1. ScSbGa2O6 (Pcc2): PBEsol (remark: doubtful: the cell and its end members may not have kept one structure) energy of mixing from ScGaO3 and SbGaO3 in the Pcca structure 20.58 meV/atom